Calculated properties

[DFT (LDA)] ordered NbSe0.75S1.25 (space group Cm), Cm chemical order, 50% hetero-pairs (remark: doubtful: it includes the strain energy of another functional's geometry): relative energy vs. the Cm ordering with 58% heteroatomic pairs = 1.263 meV atom⁻¹